CLa5Te4 (I4/m, no. 87) was studied in r2SCAN+rVV10, where its shear modulus equals 30 GPa and its Young's modulus equals 78 GPa.
Within r2SCAN, Au3NiPb4Sc4 (P6_3mc, no. 186) is found to have a shear modulus of 33 GPa and a Young's modulus of 87 GPa.
Er3O4I (P4/mmm) was studied in r2SCAN (remark: 4f levels left out), where its calculated band gap Eg equals 2.07 eV.
AuC2SbTa3 (P2_1/m, no. 11) was studied in PBEsol, where its B0 equals 189 GPa.
As2AuGa3Te2 (P-4m2, no. 115) was studied in r2SCAN, where its shear modulus equals 28 GPa and its Young's modulus equals 73 GPa.
Fr6Sb3Sc (P2_1/m, no. 11) was studied in r2SCAN+rVV10, where its E_form equals -0.61 eV atom⁻¹.
Within r2SCAN, Ba10K2O20Si4 (P4/m, no. 83) is found to have an E_form of -2.91 eV atom⁻¹.
KLaPt6Y (P-3m1, no. 164) was studied in r2SCAN, where its volume per atom equals 19.5 Å^3/atom.
Within r2SCAN, the (02-21) facet of Ba4Ca4F19H5Sr4 (P3m1, no. 156) (remark: may be polar) is found to have a surface energy γ of 0.46 J/m².
Within HSE06, Cu2MgSiSe4 (Pmn21) is found to have a calculated minimum vertical gap between the valence and conduction bands of 2.10 eV and a calculated Eg^SOC of 2.07 eV.
Within r2SCAN, Zr2TaN4 (C2/m) is found to have an E_form of -1.64 eV atom⁻¹.
C9Ca4Hf (Im-3m, no. 229) was studied in r2SCAN, with faces that a learned potential relaxed and DFT didn't, where its formation energy of a 5 nm nanoparticle from MLIP-relaxed slabs (no DFT relaxation) equals -0.119 eV atom⁻¹.